{"formula": "(001) bcc niobium surface", "case": "14.7 Å film", "xc": "LDA", "density of states within about 0.2 eV of the Fermi energy [states/eV per atom]": 1.153}